| compound | symmetry | system | functional | remark | result |
|---|---|---|---|---|---|
| an isolated pair of neutral Ga and W atoms | - | lowest electronic state found, spin-unrestricted | scalar-relativistic PBE0 | unlike r2SCAN's | N$_{α}$ − N$_{β}$ at R = 1.1 Å 1 |
| an adlayer of cod on Ir(111) | - | 1.03 nm² cell, cod: 1,5-cyclooctadiene | r²SCAN+rVV10//rev-vdW-DF2 | not checked against measurements; at best metastable in rev-vdW-DF2; a forced packing, past saturation | coverage-averaged adsorption energy at 4.8/nm², per adsorbate, negative when stable 0.40 eV |
| zinc-blende gallium monoarsenide | - | Al interstitial | r2SCAN meta-GGA | - | net atomic charge of Al from Bader analysis, defect charge state +3 2.14 e |
| intralayer interstitial Cr in free-standing monolayer MoTe$_{2}$ (2H phase) | - | - | r²SCAN+rVV10+SOC | such values missed their lab check | E(0/1−) - E$_{VBM}$ 0.93 eV; E$_{CBM}$ - E(0/1−) 0.11 eV; (0/-1) charge transition level relative to the vacuum level -4.02 eV; E(1−/2−) - E$_{VBM}$ 1.74 eV; E$_{CBM}$ - E(1−/2−) -0.70 eV; (-1/-2) charge transition level relative to the vacuum level -3.20 eV |
| amorphous Al2O3 with 7.2 OH per nm² | - | reaction [C5H7O2]* + Mo(NtBu)2(NMe2)2 → NMe2* + [C5H7O2]Mo(NtBu)2(NMe2)* (Mo(NtBu)2(NMe2)2 = bis(tert-butylimido)bis(dimethylamido)molybdenum) at a full inhibitor layer of acetylacetone (enol) (bound by Hacac + OH* → C5H7O2* + H2O; 3.6 per nm²), less one molecule per cell,, 1.11 nm² cell | ωB97M-V//r²SCAN+rVV10 | not checked against measurements; a lower path may exist; crowded by its periodic images; one patch of a glass that a learned potential made; the slab has a lower form | surface reaction barrier starting from the adsorbed state 2.57 eV |
| an O vacancy near the interface of orthorhombic Hf0.5Zr0.5O2(100) on amorphous SiO2 | - | 0.3 Å into the orthorhombic Hf0.5Zr0.5O2 from interface 2, at a site bonded to 1 Hf + 1 Si + 1 Zr | HSE06 hybrid DFT | one site in one model; this method missed its lab check | vertical level above valence band of orthorhombic Hf0.5Zr0.5O2 (charge -1 to 0) 4.01 eV; relaxation energy after the vertical transition from charge -1 to 0 1.09 eV; ΔQ (0/-1) 3.1 amu^½ Å |
| O interstitial in amorphous Ga-Zn-O (Ga:Zn = 2:1) | - | at a site where it rests at charge 0 as a peroxide ion, with O bonded to Ga at 1.89 Å, Zn at 2.10 Å, and O bonded to Ga at 1.95 Å, Zn at 2.16 Å, Zn at 2.22 Å | r2SCAN meta-GGA | a learned potential made the glass; not checked against measurements, and a related check on crystals missed; a single hole may be bound too weakly; one site in one model; includes a lasting rearrangement of the glass | E$_{CBM}$ - E(0/1−) 1.10 eV; E$_{CBM}$ - E(1−/2−) 1.85 eV; E(0/1−) - E$_{VBM}$ 0.95 eV; E(1−/2−) - E$_{VBM}$ 0.20 eV |
| freestanding (100)-oriented antipolar Pbca ZrO$_{2}$ thin film with a thickness of 6 cation layers | - | indices based on a 10.1 × 5.3 × 5.1 Å unit cell, +3% in-plane biaxial strain, no adsorbates | HSE06 on r²SCAN+rVV10 geometries | not checked against measurements; it may have no barrier to the lower form; only metastable; the k-mesh can miss a band edge | mean electron affinity χ of the two faces, referenced to the bulk conduction band minimum 3.46 eV |
| amorphous mixed oxide of indium, gallium and zinc in the atomic proportions 2:1:3 | - | O vacancy holding one H (charge 0; as H on metal; the missing O was bonded to 1 In and 3 Zn; nearest metals Zn at 1.9 Å, Zn at 2.2 Å, In at 2.2 Å, Zn at 2.4 Å and Zn at 3.2 Å) | r2SCAN meta-GGA | not checked against measurements; a learned potential made the glass; it may ionize in a larger cell; this form is never the stable one in HSE06 | square root of the second central moment of the full EPR spectrum due to In, Ga and H hyperfine interactions 65.3 mT; standard deviation of the full EPR spectrum due to In, Ga and H hyperfine splittings excluding the largest-contributing nucleus 21.9 mT; fractional spin participation ratio in a supercell of approximately 160 atoms 0.053 |
| gas-phase conversion of RuCl2(CO)3 to Ru(SiH3)Cl(CO)3 via silylation by SiH4 with release of HCl | - | - | CCSD(T)//ωB97X-D3(BJ) | not checked against measurements; its basis overbinds saddles with such heavy atoms, so the barrier is probably too low | 298 K activation enthalpy for the singlet channel measured from the separated-reactant asymptote -6.6 kJ/mol |
| an O vacancy in amorphous In-Ga-Zn oxide (In:Ga:Zn = 3:2:1) | - | 174-atom sample no. 4, Fermi level at the conduction band minimum, against ½O2 | HSE06 (relaxed in HSE06) | a learned potential made the glass; not checked against measurements | E$_{f}$ at the most stable site (q = +2) 1.75 eV; E$_{f}$ at the most stable site (q = 0) 2.56 eV |
| W-site Mn paired with a neighbouring S vacancy in free-standing ML 2H-WS$_{2}$ | - | - | HSE06 hybrid DFT | such sites, shapes and spins missed their lab check | net spin magnetic moment (q = -2) 3 μ_B; minimum Mn–S distance for defect charge -2 2.30 Å; Q$_{B}$(Mn) at q = -2 1.13 e |
| gaseous HfCl2(OMe)2⁺ | - | doublet, cation of: dichlorodimethoxohafnium | ωB97X-D3(BJ) | - | centre-to-ligand Hf–Cl distance 2.303 Å; distance from the Hf centre to the nearest ligand O atom 1.854 Å; max. central atom-ligand distance d(Hf-O) 2.166 Å; angle between two Hf–Cl bonds 115 °; Cl-Hf-O bond angle (min.) 102 °; widest Cl–Hf–O angle 115 ° |
| Cu(111)/CoSi(001) (fcc/B20) heterointerface | - | written bottom/top, 14:4 surface unit cells matched, mismatch strain up to 0.5%, each crystal twisted by 8° from the previous one (close-packed rows) | DFT (PBEsol) | the same calculation in r2SCAN missed its lab check; an idealized interface | W$_{adh}$, CoSi on Cu 3.01 J/m² |
| gaseous NI2 | - | name: nitrogen diiodide | B2GP-PLYP-D3(BJ)//ωB97X-D3(BJ) | not checked against measurements | IP_vert 8.66 eV; vertical electron affinity (VEA) 2.08 eV; adiabatic electron affinity EA_ad (anion fragments into a weakly bound complex) 2.35 eV; vertical detachment energy (VDE) of the anion as a loosely bound fragment complex 3.61 eV |
| amorphous InGaZnO4 | - | reaction Ga-O + H2 → Ga-H + H-O of one molecule with one Ga-O bond, at one 1.89 Å bond picked for a low transition state, with the attacked Ga bonded to 5 O, and the leaving O to 2 Ga and 1 Zn at angles of 96° and 149° to the bond | PBE0-D3(BJ) on r²SCAN+rVV10 geometries | the same calculation in r2SCAN+rVV10 missed its lab check on reaction energies; a learned potential made the glass; other bonds change too; the search is unsure in glasses with a metal; reducing the cations instead may be far more favourable; the attacked bond doesn't fully break | ΔE$_{r}$ with respect to the isolated gas molecule and the empty glass host (exothermic if < 0) -0.18 eV |
| bare TiN(100) | - | reaction [C8H10N]* + Ru(EtCp)2 → EtCp* + [C8H10N]Ru(EtCp)* (Ru(EtCp)2 = bis(ethylcyclopentadienyl)ruthenium) at a full inhibitor layer of N,N-dimethylaniline (bound by PhNMe2 → C8H10N* + ½ H2; 2.2 per nm²), less one molecule per cell,, 1.78 nm² cell | r²SCAN+rVV10 | not checked against measurements; from a constrained structure, not a true saddle; its electronic state is in doubt | transition-state energy referenced to the reactants at infinite separation 4.34 eV; surface reaction barrier starting from the adsorbed state 5.70 eV |
| an adlayer of N(CH3)3 on W(110) | - | 1.14 nm² cell | rev-vdW-DF2 | - | coverage-averaged adsorption energy at 0.9/nm², per adsorbate, negative when stable -1.23 eV; coverage-averaged adsorption energy at 1.8/nm², per adsorbate, negative when stable -1.14 eV; coverage-averaged adsorption energy at 2.6/nm², per adsorbate, negative when stable -0.97 eV; coverage-averaged adsorption energy at 3.5/nm², per adsorbate, negative when stable -0.84 eV |
| the gas-phase dissociative electron attachment e⁻ + Rh(Me-amd)(C2H4) → Rh(C2H4)⁻ + Me-amd | - | Me-amd: N,N'-dimethylacetamidinato | ωB97M-V//ωB97X-D3(BJ) | not checked against measurements; spin-contaminated | 0 K thermochemical threshold energy 2.75 eV |
| gaseous Al(OSiMe3) | - | name: (trimethylsiloxo)aluminium | ωB97M-V//ωB97X-D3(BJ) | not checked against measurements | IP_ad 8.64 eV |
| gaseous RhH(PF3)4 | - | - | PBE0-D3(BJ) | - | shortest Rh-P distance from centre to ligand 2.210 Å; longest center-to-ligand Rh-P distance 2.226 Å; Rh-H bond length (central atom to ligand) 1.593 Å; IAO atomic charge at the Rh center 0.00 e; Bader charge of the central Rh atom -0.19 e |
| 2H-aluminium nitride | - | Si incorporated on the Al sublattice complexed with a missing Al atom, ground-state configuration in each charge state | r2SCAN meta-GGA | not checked against measurements | E(1−/2−) - E$_{VBM}$ 2.00 eV; linear pressure coefficient of ε(-1/-2) − E$_{VBM}$ 6 meV/GPa; pressure coefficient of the depth of the (-1/-2) charge transition level below the conduction band edge 36 meV/GPa |
| hafnium silicide (Hf$_{3}$Si$_{2}$) | P4/mbm | DFT-r2SCAN optimised crystal structure | LAK | - | ⟨v$_{F}$⟩ 4.18 ×10⁵ m/s |
| cubic BAs | F-43m | S on As's site, charge +1, no free-carrier scattering | PBEsol (partly with r²SCAN force constants) + T-matrix and Boltzmann transport | the same calculation in r2SCAN missed its lab check on dopants that give free carriers | phonon thermal conductivity at 300 K and a defect density of 1 × 10¹⁷ cm⁻³ 1240 W m-1 K-1; phononic thermal conductivity at 300 K with 1 × 10¹⁸ defects per cubic centimeter 1150 W m-1 K-1; lattice thermal conductivity at 300 K for a defect concentration of 1 × 10¹⁹ cm⁻³ 711 W m-1 K-1; k$_{ph}$ (300 K, defect conc. 1e20 cm⁻³) 248 W m-1 K-1; 300 K lattice thermal conductivity at a defect density of 1E21 cm-3 94.5 W m-1 K-1 |